According to DFT (r2SCAN), H interstitial near the HfSiO4–Si(001) interface (7.6 Å into the a-HfSiO4 layer from interface 2 with the lower (001) face of Si, bonds to 1 O when charged +1, to 1 Si when charged -1) (remark: one site in one model; shallow levels aren't counted) has an equilibrium trap charge state with EF at Ev of Si of 1 e and a q(EF = EC), Si of -1 e.
According to HISS, the N_Si point defect near the SiO2/Si(001) interface (Si side of interface 2, 1.4 Å in, site bound to 4 Si) (remark: one site in one model; shallow levels aren't counted) has an equilibrium trap charge state with EF at Ev of Si of 1 e and a q(EF = EC), Si of -1 e.
According to HISS, N≡Si3 in place of •Si≡Si3 near the (001) Si/Si2N2O interface (1.0 Å from interface 2 on the Si side) (remark: one site in one model; shallow levels aren't counted) has an equilibrium trap charge state with EF at Ev of Si of 0.00 e and a q(EF = EC), Si of -1 e.
According to TASK, V_N defect in the interface region of Si3N4 on Si(111) (distance to interface 1 = 2.4 Å, in a-Si3N4, Si coordination number 3) (remark: one site in one model; shallow levels aren't counted; the defect moves or rebonds away from this site) has an equilibrium trap charge state with EF at Ev of Si of 1 e and a q(EF = EC), Si of -1 e.
According to HISS, S on Si's site with added H near the interface of Si4O5N2 on Si(001) (2.9 Å into the Si from interface 1) (remark: one site in one model; shallow levels aren't counted) has an equilibrium trap charge state with EF at Ev of Si of 1 e and a q(EF = EC), Si of 0.00 e.